Calculated properties

Within rev-vdW-DF2, BH3 adsorbed on Ir(111) precovered with 1.9 acac per nm² (1.61 nm² cell, acac: acetylacetonate) is found to have a shortest B-Ir distance (adsorbate B, surface Ir) of 2.13 angstrom, a shortest H-Ir distance (adsorbate H, surface Ir) of 1.83 angstrom and an internal B-H bond length of the adsorbate of 1.33 angstrom.